First-principles data

When the carbon–potassium complex (C(O)–K(i)) in α-quartz SiO2 (in the q = -1 charge state) is calculated with r2SCAN, the Q_O (Bader, single atom at r = 3.7 Å from the defect centre) is -1.61 e, the Q_Si (Bader, single atom at r = 4.2 Å from the defect centre) is 3.23 e, the Q_O (Bader, single atom at r = 4.2 Å from the defect centre) is -1.62 e, the Q_Si (Bader, single atom at r = 4.4 Å from the defect centre) is 3.11 e, the Q_Si (Bader, single atom at r = 4.5 Å from the defect centre) is 3.11 e and the Q_O (Bader, single atom at r = 4.7 Å from the defect centre) is -1.60 e. We ran r²SCAN on r²SCAN+rVV10 geometries on a surface O atom (bonded to 3 Zr, and to Hf of the adsorbate; 1.7 Å below the adsorbate-free surface's top heavy atom) beside the adsorbed product of the step O-H* + Hf(NEtMe)4 → O-Hf(NEtMe)3* + HNEtMe on hydroxylated m-ZrO2(-111) with 2.3 terminal OH, 2.3 bridging OH and 2.3 H2O per nm² (adsorbed at a surface density of 0.75 × 10¹⁴ per cm²) (remark: the product may have lower forms) and found that its ground-state Bader charge of O is -1.35 e and its Bader charge on core-ionised O, counting the hole's positive charge is -0.83 e. When the fluorine–strontium complex (F(O)–Sr(La)) in A-type La2O3 (0 charge state, on the 6-fold coordinated O site (O–La = 2.73 Å)) is calculated with r2SCAN, the average net Bader charge of 2 oxygen atoms at a distance of 2.4 Å from the defect centre is -1.38 e, the average net Bader charge of 2 lanthanum atoms at a distance of 3.1 Å from the defect centre is 2.09 e, the average net Bader charge of 2 lanthanum atoms at a distance of 3.2 Å from the defect centre is 2.08 e, the average net Bader charge of 2 oxygen atoms at a distance of 3.2 Å from the defect centre is -1.44 e, the Q_O (Bader, single atom at r = 3.5 Å from the defect centre) is -1.38 e and the Q_O (Bader, single atom at r = 3.6 Å from the defect centre) is -1.37 e. We ran r2SCAN on the scandium–vacancy complex (Sc(Hf)–Vac(O)) in monoclinic HfO2 (O site (4 × Hf, 2.14–2.25 Å), q = -1) (remark: the vacancy's electrons may be shared out unevenly) and found that its Q_O (Bader, single atom at r = 3.0 Å from the defect centre) is -1.35 e, its Q_Hf (Bader, single atom at r = 3.0 Å from the defect centre) is 2.32 e, its Q_O (Bader, single atom at r = 3.1 Å from the defect centre) is -1.30 e, its Q_O (Bader, single atom at r = 3.2 Å from the defect centre) is -1.29 e, its Q_Hf (Bader, single atom at r = 3.4 Å from the defect centre) is 2.64 e and its average net Bader charge of 2 oxygen atoms at a distance of 3.4 Å from the defect centre is -1.37 e.